reaction cyclo[CH(SiI)CHCHCHCH]* → cyclo[CH(Si)CHCHCHCH]* + I* on Si-terminated hexagonal MoSi2(10-11) by optB88-vdW//rev-vdW-DF2 (remark: the same calculation in rev-vdW-DF2 missed its lab check) -> activation energy from the adsorbed reactant 0.48 eV
atomic C adsorbed on Al/Sc-terminated Al3Sc(111) precovered with 13.8 Al per nm², supercell area of 1.16 nm² by rev-vdW-DF2 (remark: this method missed its lab check on clean surfaces; an adsorbed atom has sunk below the surface) -> adsorption energy difference from the bare surface (positive if weaker) 0.00 eV